{"formula": "HfRuPtSi₂ (100)", "sg": "No. 119", "case": "film thickness 7.9 Å", "xc": "WC", "calculated bandgap [eV]": 0.00}
{"formula": "ScOI", "sg": "No. 12", "case": "ultrathin sheet, 2L", "xc": "LAK", "calculated bandgap [eV]": 2.45}
{"formula": "ZnSnWO6", "sg": "P-31c", "xc": "M08-SO", "calculated bandgap [eV]": 7.01}
{"formula": "K2CuBrCl6", "sg": "I4/mmm", "xc": "DFT (r2SCAN)", "calculated bandgap [eV]": 0.69}
{"formula": "Ti₄RhAg", "sg": "No. 123", "xc": "hybrid DFT (HSE06)", "calculated bandgap [eV]": 0.00}
{"formula": "Sr₂AgZn (110)", "sg": "No. 123", "case": "film thickness 5.4 Å", "xc": "hybrid DFT (HSE06)", "calculated bandgap [eV]": 0.00}
{"formula": "Sr2PdZn", "sg": "R3m", "case": "(11-20) surface, 8.8 Å film", "xc": "vdW-DF3-opt2", "calculated bandgap [eV]": 0.00}
{"formula": "ordered Ba₀.₅Sr₀.₅LiBiTe₃", "sg": "No. 6", "xc": "DFT (PBEsol)", "calculated bandgap [eV]": 1.13}
{"formula": "La₂NiAu₂ (010)", "sg": "No. 12", "case": "film thickness 4.0 Å", "xc": "r²SCAN+rVV10", "calculated bandgap [eV]": 0.00}
{"formula": "Hf5NbFe4", "sg": "P4/mmm", "case": "(101) surface, 12.2 Å film", "xc": "hybrid DFT (HSE06)", "calculated bandgap [eV]": 0.00}
{"formula": "ordered BeSe₀.₅Te₀.₅ (110)", "sg": "No. 122", "case": "film thickness 9.5 Å", "xc": "WC", "calculated bandgap [eV]": 3.71}
{"formula": "ordered Si₀.₅Ge₀.₅ (010)", "sg": "No. 8", "case": "H-terminated 7.9 Å slab", "xc": "DFT (r2SCAN)", "calculated bandgap [eV]": 1.38, "observed": "Si0.5Ge0.5 (alloy, amorphous): optical gap = 1.43 eV (film, hydrogenated a-Si,Ge:H, about 50 at.% Ge, magnetron sputtered, Tauc plot)"}